DFT results

vdW-DF2 run on Ge3 Si2 Sn1 (#156), Bi_Si (site 2 of 2), on 1 of 8 sublattice sites finished: DOS within ~0.4 eV of EF = 0.143 states/eV per atom